Calculated properties

With r2SCAN+rVV10, we obtain for a coherent, periodic multilayer of rock-salt-type MgO and CaO with layers parallel to (110) (repeating sequence of 2 then 2 cation planes, unstressed cell) (remark: not checked against measurements) an energy relative to 0.5 rock-salt MgO + 0.5 rock-salt CaO of 194.8 meV per formula unit.